According to harmonic transition-state theory on optB88-vdW//rev-vdW-DF2, the reaction SiF3I* → SiF3* + I* on Ni/Si-terminated NiSi(010) (axes b < a < c) (remark: the same calculation in rev-vdW-DF2 missed its lab check on barriers) has a log10(kf/s⁻¹) at 200 °C of 9.3, a log10(kf/s⁻¹) at 300 °C of 9.8, a log10(kf/s⁻¹) at 400 °C of 10.2, a log₁₀(k_−1/s⁻¹), reverse step, per site with θ = 1 for each reacting adsorbate, T = 300 °C of -1.0 and a log₁₀ of the surface reaction probability per collision from the gas phase at 300 °C of -2.5. According to harmonic transition-state theory on r2SCAN+rVV10//rev-vdW-DF2, the elementary step CH₂OH* → CH₂* + OH* on NiAl(110) with mixed Al/Ni termination (remark: the same calculation in rev-vdW-DF2 missed its lab check on barriers) has a log10(kf/s⁻¹) at 200 °C of 8.5, a log10(kf/s⁻¹) at 300 °C of 9.4, a log10(kf/s⁻¹) at 400 °C of 10.0 and a log₁₀(k_−1/s⁻¹), reverse step, per site with θ = 1 for each reacting adsorbate, T = 300 °C of 2.2. At the harmonic transition-state theory on r2SCAN+rVV10//rev-vdW-DF2 level, the elementary step *MoO₂Cl₂ → *MoO₂Cl + *Cl on tetragonal-phase MoSi₂(110) with mixed Mo/Si termination (remark: the same calculation in rev-vdW-DF2 missed its lab check on barriers; it probably has a faster way to split) shows a log10(kf/s⁻¹) at 200 °C of 9.3, a log10(kf/s⁻¹) at 300 °C of 10.0, a log10(kf/s⁻¹) at 400 °C of 10.5, a log₁₀(k_−1/s⁻¹), reverse step, per site with θ = 1 for each reacting adsorbate, T = 300 °C of 10.0 and a log₁₀ of the surface reaction probability per collision from the gas phase at 300 °C of 0.0. At the harmonic transition-state theory on RPBE//rev-vdW-DF2 level, CHCNCH(ads) → CHNC(ads) + CH(ads) on Ir(111) shows a log10(kf/s⁻¹) at 200 °C of 0.7, a log10(kf/s⁻¹) at 300 °C of 2.8, a log10(kf/s⁻¹) at 400 °C of 4.4 and a log₁₀(k_−1/s⁻¹), reverse step, per site with θ = 1 for each reacting adsorbate, T = 300 °C of 2.2. At the harmonic transition-state theory on rev-vdW-DF2 level, the reaction CH4* → CH3* + H* on Al-terminated RuAl(100) precovered with 7.4 CH3 per nm² (periodic surface cell of 1.07 square nanometres) (remark: this method missed its lab check on clean surfaces' barriers; the layer rearranges into a higher form than its reference, and a lower one may exist) shows a log10(kf/s⁻¹) at 200 °C of -7.9, a log10(kf/s⁻¹) at 300 °C of -4.8, a log10(kf/s⁻¹) at 400 °C of -2.7, a log₁₀(k_−1/s⁻¹), reverse step, per site with θ = 1 for each reacting adsorbate, T = 300 °C of 3.9 and a decadic logarithm of the reactive sticking coefficient at 300 °C in the absence of blocking by the layer of -16.4. At the harmonic transition-state theory on rev-vdW-DF2 level, the surface reaction MoO(OH)* + H* ⟶ MoO* + H₂O* on the Mo(111) slab (remark: this method missed its lab check on barriers; the saddle is only one stage's, and another may be higher; DFT didn't follow the whole path) shows a log10 of the forward rate constant in s⁻¹ at 200 °C, per site at unit coverages of -6.9, a log10 of the forward rate constant in s⁻¹ at 300 °C, per site at unit coverages of -3.4, a log10 of the forward rate constant in s⁻¹ at 400 °C, per site at unit coverages of -0.9 and a log₁₀(k_−1/s⁻¹), reverse step, per site with θ = 1 for each reacting adsorbate, T = 300 °C of 8.9. According to harmonic transition-state theory on r2SCAN+rVV10//rev-vdW-DF2, the reaction CHC(O)CHO* + O* → CHC(O)CO* + OH* on Cu(111) (remark: the same calculation in rev-vdW-DF2 missed its lab check on barriers) has a log10 of the forward rate constant in s⁻¹ at 200 °C, per site at unit coverages of 4.4, a log10 of the forward rate constant in s⁻¹ at 300 °C, per site at unit coverages of 5.9, a log10 of the forward rate constant in s⁻¹ at 400 °C, per site at unit coverages of 7.0 and a log₁₀(k_−1/s⁻¹), reverse step, per site with θ = 1 for each reacting adsorbate, T = 300 °C of 5.4. At the harmonic transition-state theory on optB88-vdW//rev-vdW-DF2 level, the elementary step SiHCl* + * → SiCl* + H* on Ni(111) (remark: the same calculation in rev-vdW-DF2 missed its lab check on barriers; the saddle is mainly another motion than the bond's breaking) shows a log10(kf/s⁻¹) at 200 °C of 11.6, a log10(kf/s⁻¹) at 300 °C of 11.7, a log10(kf/s⁻¹) at 400 °C of 11.8 and a log₁₀(k_−1/s⁻¹), reverse step, per site with θ = 1 for each reacting adsorbate, T = 300 °C of 6.5. According to harmonic transition-state theory on optB88-vdW//rev-vdW-DF2, the reaction CH3CH(CH3)CH2C(CH3)CH3* → CH3CH(CH3)CHC(CH3)CH3* + H* on Ru(10-15) (remark: the same calculation in rev-vdW-DF2 missed its lab check on barriers) has a log10(kf/s⁻¹) at 200 °C of 13.0, a log10(kf/s⁻¹) at 300 °C of 13.1, a log10(kf/s⁻¹) at 400 °C of 13.1 and a log₁₀(k_−1/s⁻¹), reverse step, per site with θ = 1 for each reacting adsorbate, T = 300 °C of 6.3. At the harmonic transition-state theory on optB88-vdW//rev-vdW-DF2 level, the reaction cyclo[CH2CH2CHCHCH]* → CpH* + H* on Al-terminated Al3Ta(110) (remark: the same calculation in rev-vdW-DF2 missed its lab check on barriers) shows a log10(kf/s⁻¹) at 200 °C of 1.1, a log10(kf/s⁻¹) at 300 °C of 3.2, a log10(kf/s⁻¹) at 400 °C of 4.8 and a log₁₀(k_−1/s⁻¹), reverse step, per site with θ = 1 for each reacting adsorbate, T = 300 °C of 8.9. At the harmonic transition-state theory on optB88-vdW//rev-vdW-DF2 level, the reaction SiH3SiH2SiH2* → SiH3SiH2* + SiH2* on Si/Ti-terminated C54-TiSi2(131) (axes a < b < c) (remark: the same calculation in rev-vdW-DF2 missed its lab check on barriers; a bond is so stretched that an adsorbate may be little more than its pieces; the barrier may be too low, as DFT didn't follow the whole path) shows a log10(kf/s⁻¹) at 200 °C of 6.8, a log10(kf/s⁻¹) at 300 °C of 8.0 and a log10(kf/s⁻¹) at 400 °C of 8.8. According to harmonic transition-state theory on r2SCAN+rVV10//rev-vdW-DF2, the reaction Co(CH3CH(CH2)CH3)Cl* + H* → CoCl* + CH3CH(CH3)CH3* on Al/Co-terminated CoAl(110) (remark: the same calculation in rev-vdW-DF2 missed its lab check on barriers; the energy of spin polarization is rev-vdW-DF2's; the program warned about an electronic state; may be too high, as its change with spin is borrowed; the slab's lower magnetic state isn't used) has a log10 of the forward rate constant in s⁻¹ at 200 °C, per site at unit coverages of 1.0, a log10 of the forward rate constant in s⁻¹ at 300 °C, per site at unit coverages of 3.4, a log10 of the forward rate constant in s⁻¹ at 400 °C, per site at unit coverages of 5.0 and a log₁₀(k_−1/s⁻¹), reverse step, per site with θ = 1 for each reacting adsorbate, T = 300 °C of 3.9. According to harmonic transition-state theory on rev-vdW-DF2, Si₂Cl₆* → 2 SiCl₃* on the Si-terminated PtSi(011) surface (b < a < c) (remark: this method missed its lab check on barriers; DFT didn't follow the whole path) has a log10(kf/s⁻¹) at 200 °C of 7.7, a log10(kf/s⁻¹) at 300 °C of 8.5, a log10(kf/s⁻¹) at 400 °C of 9.1, a log₁₀(k_−1/s⁻¹), reverse step, per site with θ = 1 for each reacting adsorbate, T = 300 °C of -6.5 and a log₁₀ of the surface reaction probability per collision from the gas phase at 300 °C of -4.4. According to harmonic transition-state theory on r2SCAN+rVV10//rev-vdW-DF2, dissociation of adsorbed HF into F* and H* on Rh(111) at a F precoverage of 13.9 nm⁻² (periodic surface cell of 1.01 square nanometres) (remark: the same calculation in rev-vdW-DF2 missed its lab check on clean surfaces' barriers; an adsorbed state may be short-lived; the slab's lower magnetic state isn't used) has a log10(kf/s⁻¹) at 200 °C of -9.1, a log10(kf/s⁻¹) at 300 °C of -5.4 and a log10(kf/s⁻¹) at 400 °C of -2.8. According to harmonic transition-state theory on rev-vdW-DF2, the surface reaction SiI₂CH₂CHCH₂_ads → CH₂CHCH₂_ads + SiI₂_ads on NiSi₂(111), Si termination (remark: this method missed its lab check on barriers; a reactant or product has no intact minimum; further bonds break past the saddle) has a log10(kf/s⁻¹) at 200 °C of 4.1, a log10(kf/s⁻¹) at 300 °C of 5.9 and a log10(kf/s⁻¹) at 400 °C of 7.2. According to harmonic transition-state theory on r2SCAN+rVV10//rev-vdW-DF2, bond cleavage in NH₂N* yielding NHN* + H* on ε-TaN(10-11) terminated by N atoms (remark: the same calculation in rev-vdW-DF2 missed its lab check on barriers) has a log10(kf/s⁻¹) at 200 °C of 3.8, a log10(kf/s⁻¹) at 300 °C of 5.3, a log10(kf/s⁻¹) at 400 °C of 6.4 and a log₁₀(k_−1/s⁻¹), reverse step, per site with θ = 1 for each reacting adsorbate, T = 300 °C of -7.0.